| compound | symmetry | case | functional | cubic anharmonic force as a percentage of the harmonic force at classical thermal displacements | percentage contribution of four-phonon processes to the scattering of heat-carrying phonons | percentage contribution of tunneling to thermal conductivity |
|---|---|---|---|---|---|---|
| Ba5TeSe4 | Immm | at 600 K | r²SCAN+rVV10 | 27 | 21 | 11 |
| Ba3Hf2ZrO9 | P-3m1 | at 300 K | r2SCAN | 14 | 16 | 12 |
| CaSc2Te4 | P2/m | at 600 K | r²SCAN+rVV10 | 27 | 12 | 8 |
| CuIn2PSe2 | I-4m2, tetragonal | at 600 K | r²SCAN+rVV10 | 29 | 35 | 4 |
| CsSnSe2S | P-1 | at 300 K | r²SCAN+rVV10 | 20 | 16 | 12 |
| PdSnF6 | R-3 | at 300 K | r2SCAN | 20 | 21 | 5 |
| KTbS2 | R-3m, rhombohedral | at 300 K | r²SCAN+rVV10 | 20 | 7 | 1 |
| CuIn3P2S2 | P-4m2 | at 300 K | r2SCAN | 20 | 19 | 1 |
| MgTi4(PO4)6 | R-3, rhombohedral | at 600 K | r2SCAN | 19 | 30 | 53 |
| RbCuO2 | Cmcm, orthorhombic | at 600 K | r2SCAN | 23 | 29 | 11 |
| Ba2CuO2Se | P4/mmm, tetragonal | at 300 K | r2SCAN | 18 | 7 | 3 |
| CrPS4 | C2/m, monoclinic | at 600 K | r²SCAN+rVV10 | 22 | 11 | 3 |
| CsTmZnSe3 | Cmcm, orthorhombic | at 300 K | r²SCAN+rVV10 | 20 | 13 | 5 |
| Ca3Mn2Si3O12 | I4_1/a, tetragonal | at 600 K | r²SCAN+U | 20 | 9 | 60 |
| Al2CO | I-42d, tetragonal | at 600 K | r2SCAN | 18 | 11 | 5 |
| K3ScP2 | Ibam | at 300 K | r²SCAN+rVV10 | 21 | 12 | 14 |